Relaxed structures from a DFT study of interstitial O near the interface of amorphous Al2O3 on monolayer MoS2

They can include metastable forms and reference structures, such as a clean host or a free molecule. Learned potentials proposed many of the starting structures, and made any amorphous part.

A periodic cell (Al60H8Mo16O94S32), relaxed in r2SCAN+rVV10:
210
Lattice="12.6898 0 0 0 10.9897 0 0 0 19.6064" pbc="T T T"
S 3.957 1.03 1.517
S 7.123 1.029 1.516
S 10.293 1.028 1.522
S 2.357 3.769 1.541
S 5.535 3.771 1.517
S 8.706 3.775 1.513
S 11.889 3.773 1.512
S 0.784 6.521 1.493
S 3.963 6.512 1.509
S 7.122 6.52 1.521
S 10.285 6.531 1.511
S 2.385 9.262 1.524
S 5.545 9.266 1.518
S 8.706 9.269 1.518
S 11.852 9.27 1.528
S 0.754 1.042 1.589
Mo 2.373 0.115 3.075
Mo 5.539 0.111 3.075
Mo 8.704 0.11 3.076
Mo 11.869 0.104 3.093
Mo 0.773 2.879 3.111
Mo 3.953 2.857 3.084
Mo 7.123 2.859 3.078
Mo 10.298 2.869 3.072
Mo 2.369 5.611 3.066
Mo 5.539 5.598 3.078
Mo 8.71 5.604 3.071
Mo 11.884 5.614 3.053
Mo 0.766 8.349 3.055
Mo 3.967 8.338 3.072
Mo 7.128 8.354 3.08
Mo 10.288 8.356 3.085
S 0.778 1.026 4.65
S 3.957 1.019 4.629
S 7.121 1.028 4.638
S 10.288 1.038 4.63
S 2.373 3.795 4.647
S 5.539 3.768 4.642
S 8.711 3.774 4.636
S 11.87 3.812 4.622
S 0.778 6.525 4.618
S 3.953 6.514 4.635
S 7.125 6.519 4.636
S 10.302 6.521 4.625
S 2.357 9.246 4.586
S 5.54 9.269 4.636
S 8.707 9.272 4.645
S 11.884 9.259 4.639
H 2.331 9.999 6.575
H 8.704 6.346 6.764
H 9.427 1.388 7.074
H 3.586 1.698 7.301
O 2.614 2.004 7.346
O 11.749 2.888 7.323
O 2.657 10.274 7.446
O 10.918 8.523 7.644
O 12.02 5.959 7.682
O 8.888 6.264 7.711
O 0.031 0.014 7.821
O 5.087 1.408 7.768
O 1.126 8.271 7.847
O 9.83 1.024 7.868
O 7.014 3.928 8.003
O 1.443 4.715 8.047
O 4.224 4.158 8.099
Al 12.373 4.271 8.107
Al 1.715 0.68 8.216
Al 11.63 1.407 8.174
Al 10.599 6.929 8.18
Al 12.368 9.246 8.208
Al 1.146 6.519 8.287
O 3.102 6.944 8.306
Al 5.619 2.975 8.396
O 4.92 9.26 8.431
Al 2.567 3.427 8.463
Al 2.898 8.747 8.461
Al 7.495 5.444 8.604
O 5.989 6.506 8.581
Al 5.528 10.971 8.687
Al 4.33 5.785 8.76
O 7.198 0.446 9.117
O 0.866 2.133 9.196
Al 8.914 0.776 9.393
Al 5.905 8.098 9.371
O 2.735 0.477 9.656
O 11.944 4.215 9.845
O 11.252 1.306 9.937
O 10.478 6.606 9.89
O 0.619 6.689 9.995
O 12.392 9.275 9.995
O 5.625 2.761 10.192
O 2.993 3.134 10.153
O 7.271 8.718 10.241
O 2.541 9.023 10.229
O 9.738 10.406 10.16
O 7.975 5.564 10.308
O 4.076 5.534 10.52
O 5.233 10.906 10.501
Al 1.983 1.753 10.644
O 8.392 1.947 10.634
Al 12.149 2.665 10.672
Al 11.906 5.79 10.745
Al 11.597 10.651 10.808
Al 6.574 1.297 10.859
O 5.033 7.937 10.895
Al 0.956 8.229 10.898
Al 3.501 10.507 10.949
Al 4.364 3.822 11.106
Al 8.611 9.478 11.086
Al 9.309 6.526 11.311
O 0.541 0.281 11.387
Al 3.801 6.927 11.637
O 0.863 2.617 11.832
Al 7.211 4.987 11.782
O 9.546 8.213 11.847
Al 6.008 9.321 11.752
O 10.93 2.919 12.025
O 7.434 10.543 11.996
O 2.987 1.044 12.139
Al 9.215 2.502 12.06
O 10.616 5.613 12.096
O 2.142 7.311 12.136
O 0.257 5.082 12.245
O 5.692 4.341 12.287
O 12.432 7.801 12.31
O 4.287 9.722 12.425
O 11.017 10.214 12.498
O 6.244 1.657 12.627
O 3.247 3.76 12.638
O 8.084 3.695 12.682
O 8.114 6.176 12.735
Al 1.131 0.914 12.911
Al 10.931 8.496 13.024
Al 1.379 3.81 13.089
Al 11.322 4.325 13.09
Al 0.841 6.551 13.129
O 9.199 1.185 13.202
O 6.588 8.399 13.193
O 4.39 6.505 13.321
Al 7.461 0.625 13.621
Al 3.586 2.083 13.615
Al 10.698 0.434 13.709
Al 6.463 3.197 13.69
O 1.794 10.399 13.799
Al 3.531 10.199 13.88
Al 3.762 4.972 14.019
O 12.381 0.93 14.084
O 1.855 2.235 14.134
Al 8.487 5.114 14.104
O 1.934 5.258 14.145
Al 5.294 7.767 14.174
O 12.56 3.729 14.304
O 10.018 4.189 14.311
O 4.713 3.265 14.486
O 9.849 8.032 14.47
O 4.124 0.672 14.663
O 12.475 6.536 14.664
O 7.256 1.998 14.824
O 6.935 4.635 14.807
Al 7.873 8.52 14.762
O 7.332 10.284 14.807
O 4.039 8.867 14.94
O 12.096 9.135 14.915
Al 0.639 10.336 15.107
O 10.159 10.806 15.219
Al 0.286 2.216 15.384
O 6.412 7.62 15.508
Al 0.443 5.028 15.661
O 8.845 5.958 15.718
O 4.025 5.251 15.818
Al 10.511 6.514 15.761
Al 10.297 3.731 16.035
Al 0.233 7.761 15.991
Al 10.42 9.183 16.028
O 11.189 2.203 16.227
O 1.527 9.019 16.227
O 0.89 0.681 16.262
Al 4.807 3.715 16.254
Al 4.47 0.818 16.415
O 11.395 5.058 16.399
O 8.635 9.004 16.435
O 1.063 3.501 16.477
Al 3.267 8.907 16.521
Al 7.411 2.136 16.591
Al 7.482 4.895 16.595
O 1.354 6.389 16.619
Al 10.239 0.782 16.685
Al 7.457 10.392 16.651
O 3.741 2.394 16.822
O 8.725 3.516 16.781
O 11.282 7.732 16.775
O 6.125 0.699 16.889
O 8.55 0.823 17.148
O 6.296 3.472 17.054
Al 3.025 5.999 17.119
Al 5.961 7.459 17.201
O 3.401 10.571 17.212
O 4.027 7.523 17.335
O 10.965 10.375 17.483
Al 2.354 3.202 17.62
Al 1.746 0.161 17.685
O 6.714 6.031 17.687
O 6.338 9.171 17.698
H 11.732 10.251 18.073
O 3.008 4.67 18.212
H 5.822 9.611 18.383
O 1.907 1.739 18.559
O 0.736 10.215 18.723
H 0.903 9.303 18.961
H 1.392 1.743 19.388

A periodic cell (Al120H16Mo32O189S64), relaxed in HSE06+D3(BJ):
421
Lattice="12.6898 10.9897 0 -12.6898 10.9897 0 0 0 19.6064" pbc="T T T"
S 7.227 13.354 0.31
S -2.004 2.541 0.429
S 8.466 8.56 1.03
S 1.77 20.162 1.098
S 10.283 11.668 1.196
S -5.405 16.724 1.194
S -2.393 17.061 1.165
S -1.093 19.962 1.19
S 0.623 0.821 1.344
S -4.46 13.76 1.334
S 0.723 17.159 1.306
S 4.294 5.475 1.41
S 5.493 8.308 1.395
S -8.076 10.301 1.353
S 7.487 10.444 1.389
S -9.327 13.459 1.425
S -6.551 13.75 1.361
S -4.992 10.523 1.459
S 3.575 17.939 1.524
S 1.23 4.566 1.604
S -6.285 7.612 1.639
S 2.591 8.184 1.559
S 4.165 11.31 1.563
S -3.321 7.952 1.739
S -0.349 8.039 1.68
S -1.935 10.942 1.736
S 1.008 10.989 1.716
S -4.763 5.001 1.806
S -1.753 5.287 1.793
Mo 8.876 13.436 1.914
S -1.954 14.314 1.865
S 4.865 14.906 2.018
S 1.991 14.086 2.118
Mo 6.129 12.835 2.229
Mo 1.308 2.429 2.733
Mo -3.848 15.841 2.681
Mo -2.554 18.941 2.679
Mo 7.173 7.515 2.817
Mo -9.44 9.02 2.824
Mo -7.983 12.067 2.842
Mo -0.8 16.244 2.823
Mo 0.401 19.093 2.754
Mo 11.856 10.653 2.851
Mo -6.696 15.775 2.911
Mo 4.195 7.266 3.033
Mo 5.667 10.061 3.008
Mo -5.317 12.194 3.046
Mo 2.25 16.71 3.024
Mo 3.15 4.353 3.068
Mo -6.498 9.554 3.065
Mo 2.648 10.042 3.135
Mo 1.241 7.126 3.179
Mo -3.488 9.834 3.212
Mo 5.039 17.473 3.242
Mo -4.785 6.951 3.317
Mo -1.761 7.118 3.322
Mo -0.412 9.845 3.278
Mo -0.344 4.378 3.381
Mo 8.355 11.111 3.443
Mo 3.805 12.98 3.389
Mo -3.168 4.486 3.461
Mo -1.592 12.448 3.485
Mo 0.781 12.487 3.453
Mo 6.715 15.144 3.628
S -11.319 9.854 4.059
S -2.415 17.087 4.138
S 8.623 8.794 4.24
S -9.553 13.221 4.285
S 9.147 13.216 4.311
S -0.38 14.319 4.287
S -0.179 2.335 4.436
S -4.088 13.92 4.436
S -5.202 16.758 4.383
S 0.549 17.329 4.438
S -1.166 19.816 4.37
S 5.743 8.232 4.545
S -8.252 10.399 4.467
S 5.907 13.19 4.518
S -6.185 13.909 4.547
S 3.283 18.305 4.511
S 1.467 5.247 4.649
S 4.491 5.441 4.622
S 2.734 8.154 4.652
S -5.134 10.651 4.745
S 4.068 11.012 4.696
S 10.382 11.415 4.683
S 3.195 14.933 4.671
S -6.437 7.826 4.753
S -0.209 8.01 4.81
S -3.347 8.063 4.815
S 1.109 10.721 4.848
S -1.972 10.716 4.927
S -1.658 5.37 5.042
S 6.873 10.931 5.05
S -4.656 5.29 5.138
S 4.991 15.931 5.105
O -2.532 17.14 5.601
H -10.735 10.532 6.518
H 1.956 10.549 6.705
H -3.979 17.523 6.803
H -4.248 7.015 6.866
H -9.376 13.326 7.238
H -3.442 13.26 7.185
O 2.35 2.623 7.301
O -1.248 3.561 7.343
O -10.329 10.837 7.338
H 3.328 13.292 7.335
H 9.28 13.397 7.277
O -1.187 14.52 7.319
O 2.359 13.581 7.373
O 2.403 10.854 7.503
O -2.018 9.157 7.691
O -4.043 17.794 7.732
O -2.039 20.128 7.662
O -0.235 0.628 7.815
O -0.937 6.617 7.767
O -4.084 6.93 7.813
O -0.215 11.624 7.844
O -7.863 13.014 7.754
O 4.835 13.011 7.786
O -0.896 17.594 7.766
O 0.867 8.89 7.906
O -3.092 12.703 7.883
O 9.592 12.735 7.897
O 0.849 19.87 7.883
O -5.973 15.539 8.009
O 3.927 4.764 8.122
Al -0.598 4.917 8.147
O 1.159 5.342 8.096
Al -11.219 12.259 8.14
O 6.731 15.541 8.081
Al -0.579 15.894 8.126
O 1.183 16.313 8.084
Al -1.226 2.086 8.237
Al -1.254 13.063 8.225
O 3.936 15.744 8.16
Al -2.357 18.534 8.196
Al -0.597 20.851 8.228
Al -2.361 7.581 8.257
Al -0.573 9.873 8.262
Al 1.469 12.269 8.252
Al 0.87 18.121 8.338
O 2.825 18.546 8.331
Al 0.874 7.141 8.354
O 2.828 7.556 8.352
O -8.057 9.887 8.431
Al -7.362 14.578 8.402
Al 2.262 4.017 8.465
Al 2.639 9.349 8.528
Al -10.084 9.362 8.457
O 4.656 9.872 8.459
Al 5.338 14.575 8.454
Al 2.271 15.002 8.507
O -6.998 7.117 8.617
O 5.704 7.112 8.607
Al -5.468 17.046 8.614
Al -5.484 6.077 8.668
Al -7.434 11.596 8.683
Al 5.262 11.583 8.717
Al 4.047 6.385 8.788
Al 4.034 17.38 8.801
O 0.587 2.737 9.097
O -5.762 12.058 9.117
O 6.927 12.058 9.139
O 0.598 13.728 9.181
Al -7.093 8.721 9.382
Al 5.622 8.7 9.398
Al -4.047 12.4 9.385
Al 8.644 12.409 9.392
O -10.24 12.062 9.602
O 2.465 12.081 9.695
O -1.047 4.855 9.877
O -1.03 15.823 9.861
O -2.493 18.232 9.912
O -1.678 1.948 9.988
O -2.498 7.253 9.954
O 0.335 7.317 10.047
O -0.56 9.908 10.037
O -1.686 12.926 9.975
O 0.349 18.29 10.042
O -0.572 20.886 10.011
O 9.463 11.045 10.146
O 2.678 3.712 10.15
O -5.724 9.35 10.245
O -10.432 9.641 10.23
O -3.231 11.039 10.156
O 5.323 14.342 10.232
O -7.363 14.356 10.19
O 2.689 14.717 10.194
O 6.981 9.34 10.261
O 2.268 9.642 10.28
O -5.006 17.181 10.321
O -5.01 6.203 10.365
O 3.77 6.136 10.538
O -7.742 11.53 10.486
O 4.958 11.513 10.521
Al 1.636 2.324 10.599
O -4.577 13.565 10.627
O 8.11 13.568 10.64
O 3.772 17.128 10.553
Al -0.897 3.341 10.75
Al 1.667 13.335 10.674
Al -0.854 14.305 10.73
Al -1.079 6.434 10.79
Al -1.36 11.286 10.829
Al 11.337 11.279 10.806
Al -1.077 17.408 10.758
O -7.954 8.547 10.904
O 4.744 8.542 10.916
Al 0.679 8.85 10.944
Al -9.477 11.132 10.925
Al -6.397 12.901 10.852
Al 6.303 12.891 10.88
Al 0.677 19.836 10.916
Al 3.229 11.13 10.983
Al 4.053 4.415 11.097
Al -4.37 10.114 11.077
Al 8.339 10.111 11.079
Al 4.06 15.414 11.133
O 0.304 0.911 11.34
Al -3.668 18.148 11.327
Al -3.68 7.168 11.367
O 0.282 11.91 11.393
Al 3.505 7.533 11.649
Al -6.973 9.952 11.736
Al 3.501 18.533 11.651
O 0.55 3.24 11.805
Al -5.784 5.624 11.827
Al 5.732 9.941 11.753
Al -5.776 16.602 11.785
O 9.261 8.848 11.856
O -3.448 8.861 11.874
O 0.56 14.229 11.851
O -5.55 11.175 11.98
O 7.155 11.165 11.993
O -2.096 3.58 12.06
O -2.369 6.266 12.143
O -9.998 12.657 12.106
Al -3.78 14.117 12.065
Al 8.894 14.123 12.082
O -2.071 14.545 12.051
O -2.367 17.231 12.105
O 1.851 7.923 12.161
O 2.699 12.65 12.17
O 1.851 18.924 12.155
O 5.394 4.95 12.271
O -0.051 5.698 12.253
O -0.545 8.422 12.335
O 5.391 15.943 12.303
O -0.048 16.68 12.258
O -0.544 19.409 12.322
O 4.011 10.344 12.445
O -8.69 10.357 12.4
O -1.95 10.843 12.496
O 10.741 10.842 12.474
O 2.941 4.374 12.627
O -6.731 13.268 12.609
O 5.972 13.26 12.633
O -4.914 4.324 12.705
O 7.817 6.795 12.739
O -4.907 15.308 12.682
O 2.943 15.36 12.664
O -4.877 6.803 12.781
Al 0.843 1.54 12.883
Al 0.836 12.527 12.934
Al -2.033 20.12 13.05
Al 1.071 4.423 13.077
Al -1.679 4.974 13.123
Al 0.545 7.157 13.141
Al -2.04 9.131 13.06
Al 1.072 15.418 13.11
Al -1.667 15.953 13.105
Al 0.541 18.15 13.13
O -6.398 9.027 13.173
O 6.294 9.014 13.191
O -3.788 12.795 13.194
O 8.901 12.795 13.2
O 4.089 7.118 13.331
O 4.09 18.11 13.334
Al -5.528 12.239 13.603
Al 7.171 12.233 13.621
Al -9.419 13.693 13.584
Al 3.268 13.694 13.636
O -11.198 11.02 13.731
Al -2.294 12.043 13.704
Al 10.397 12.038 13.687
Al -6.535 14.802 13.67
Al 6.159 14.793 13.698
Al -9.464 10.828 13.841
O 1.489 11.023 13.791
Al 3.225 10.829 13.88
O -0.618 1.558 14.023
Al 3.453 5.58 14.011
Al 3.451 16.578 14.028
O 1.542 2.852 14.099
Al -4.515 5.726 14.133
O 1.628 5.867 14.128
Al -7.696 8.404 14.146
O -0.615 12.535 14.087
O 1.54 13.843 14.148
Al -4.513 16.715 14.099
O 1.627 16.87 14.141
Al 4.981 8.403 14.158
O -0.44 4.342 14.295
O -2.982 4.818 14.33
O -0.44 15.331 14.317
O -2.977 15.81 14.313
O 4.401 3.873 14.466
O -3.163 8.638 14.47
O 9.519 8.64 14.458
O 4.413 14.855 14.492
O -8.894 12.289 14.635
O -0.534 7.128 14.657
Al -5.132 9.144 14.733
Al 7.553 9.13 14.736
O 3.799 12.284 14.678
O -0.546 18.109 14.653
O -5.675 10.905 14.777
O 7.014 10.896 14.786
O -5.745 13.604 14.804
O 6.955 13.596 14.825
O -6.067 16.234 14.793
O 6.624 16.227 14.82
O -0.935 20.723 14.842
O -8.923 9.517 14.906
O 3.746 9.506 14.939
O -0.928 9.746 14.881
Al -12.35 10.898 15.028
Al 0.335 10.923 15.096
O -2.86 11.41 15.191
O 9.843 11.406 15.179
Al -0.04 2.81 15.343
Al -0.042 13.805 15.388
O -6.584 8.229 15.474
O 6.093 8.228 15.488
Al 0.118 5.623 15.658
O -4.157 6.555 15.743
Al 0.106 16.611 15.677
O -4.161 17.551 15.713
Al -2.495 18.102 15.737
O 3.692 5.832 15.816
Al -2.497 7.11 15.762
O 3.682 16.812 15.833
Al -2.711 4.333 16.041
Al -0.09 8.355 15.978
Al -2.608 9.786 16.006
Al 10.077 9.782 15.994
Al -2.721 15.33 16.031
Al -0.09 19.339 15.96
O 1.243 20.541 16.016
O 1.224 9.579 16.099
O 0.558 1.255 16.181
O -1.827 2.797 16.19
Al 4.482 4.303 16.231
O -1.841 13.793 16.211
O 0.572 12.267 16.267
Al 4.492 15.296 16.251
O 0.738 4.085 16.445
O -1.611 5.657 16.406
O -4.392 9.623 16.407
O 8.298 9.609 16.41
Al -8.561 12.406 16.386
Al 4.133 12.408 16.424
O -1.624 16.65 16.408
Al -9.75 9.502 16.457
Al 2.929 9.51 16.498
O 0.729 15.073 16.491
Al -5.529 5.493 16.601
O 1.022 6.976 16.609
Al -5.571 11.004 16.614
Al 7.13 10.996 16.616
Al -5.608 13.737 16.563
Al 7.096 13.729 16.583
Al -5.533 16.495 16.574
O 1.009 17.962 16.623
Al -2.792 12.368 16.658
Al 9.921 12.361 16.652
O -1.728 19.332 16.733
O 3.413 2.992 16.813
O -4.281 4.116 16.791
O -1.73 8.341 16.75
O 3.421 13.988 16.839
O -4.294 15.115 16.772
O -6.905 12.294 16.856
O 5.793 12.281 16.881
O -6.721 15.069 17.036
Al 2.689 6.59 17.106
O -4.48 12.422 17.121
O 8.229 12.405 17.104
O 5.979 15.056 17.052
Al 2.679 17.578 17.123
Al -7.059 8.062 17.156
Al 5.631 8.066 17.171
O -9.652 11.169 17.162
O 3.048 11.172 17.218
O -8.998 8.118 17.277
O 3.695 8.121 17.304
O 10.595 10.947 17.453
O -2.09 10.968 17.462
Al 2.017 3.8 17.596
Al -11.307 11.757 17.624
Al 2.022 14.785 17.63
O -6.32 6.637 17.66
O 6.388 6.644 17.665
O -6.693 9.772 17.662
O 6.015 9.773 17.689
Al 1.395 11.773 17.717
H 11.431 10.782 17.936
H -1.272 10.819 17.974
O 2.648 5.265 18.204
O 2.642 16.258 18.232
H -7.213 10.206 18.342
H 5.424 10.254 18.271
O 0.338 21.6 18.356
O 1.496 2.335 18.507
O 0.355 10.637 18.475
O 1.564 13.332 18.631
H 0.616 21.031 19.074
H 1.092 2.366 19.383
H 0.436 10.319 19.37
H 1.663 13.4 19.599
